{"compound": "Ce2GeCl2", "space_group": "P-3m1", "system": "at 2 GPa", "method": "PBEsol+SOC", "density of states within about 0.2 eV of the Fermi level [states/eV per atom]": 2.980, "largest spin moment on one atom [μB]": 0.752, "largest orbital moment on one atom, in size [μB]": 0.691}
{"compound": "tetragonal Sc₂La₄O", "space_group": "I4/mmm", "method": "HSE06", "remark": "without LO-TO splitting", "highest zone-center phonon frequency [cm-1]": 338}
{"compound": "CuCPS", "space_group": "R3m", "system": "R3m order with 55% unlike pairs", "method": "PET-OMat-S (machine-learned potential)", "remark": "doubtful: it relaxed to a cell whose proportions differ from the given one's by over 8%", "formation energy [eV/atom]": 0.43}
{"compound": "tetragonal Pt₄TaCa₂Si₃", "space_group": "P4̄m2", "method": "r2SCAN+SOC", "volume [Å³/atom]": 18.0}
{"compound": "Aurivillius-phase BBN", "method": "LDA", "theoretical smallest direct gap [eV]": 1.823}
{"compound": "Fe6Co3PdNi2", "space_group": "P4/mmm", "method": "SevenNet-0 (machine-learned potential)", "remark": "without LO-TO splitting", "highest zone-center phonon frequency [cm-1]": 270}
{"compound": "chalcopyrite silver gallium ditelluride", "system": "-0.5% strain applied along the [110] axis", "method": "HSE06", "lattice constant a [Å]": 6.358, "lattice constant c [Å]": 12.19, "density [g/cm³]": 5.835, "mean distance to the nearest neighbour [Å]": 2.678, "shortest distance from Te to its first shell of neighbours [Å]": 2.640, "longest distance from Te to its first shell of neighbours [Å]": 2.795, "experiment": "unstrained AgGaTe2 (chalcopyrite, I-42d): a = 6.301, c = 11.96 Å (298 K), density = 6.05 g/cm³ (X-ray)"}
{"compound": "rhombohedral CuCo₉WTi", "space_group": "R3m", "method": "PBEsol", "volume [Å³/atom]": 11.1}